First-principles data

SevenNet-l3i5 (machine-learned potential) run on tetragonal RbKCaH4 (I4mm, No. 107) finished: E_f = -0.3 eV atom⁻¹
PBEsol run on Nb2Ru (P-3m1), at 2 GPa (remark: without LO-TO splitting) finished: highest-frequency Γ mode without LO–TO splitting = 252 cm^-1
HSE06 run on tetragonal Mg2LaZn2 (I4/mmm, No. 139) finished: calculated bandgap = 0.0 eV
PBEsol run on rhombohedral La4Ti3O12 (R-3, No. 148), +2.25% biaxial strain in the (0001) plane, other dimensions held finished: E(ε) − E(0) = 15.37 meV/atom, direction-averaged in-plane stress σip (positive for tension) = 8.645 GPa